First-principles data

tetragonal Al<sub>2</sub>MnCu (1 1 0) (P4/mmm, No. 123) (5.9 Å film) was studied in r2SCAN, where its D(E) averaged from about 0.2 eV below to about 0.2 eV above E<sub>F</sub> equals 0.471 states/eV per atom, its spin polarization near the Fermi level equals -51.74 % and its largest single-site spin moment (m<sub>max</sub>) equals 3.414 μB.
Within PET-MAD-S 1.6 (machine-learned potential), Si replacing Al (SiAl) in tetragonal In<sub>2</sub>AlAs<sub>3</sub> (I-4m2, No. 119) (1 in 5) is found to have a substitution energy E<sub>sub</sub> of 1.28 eV.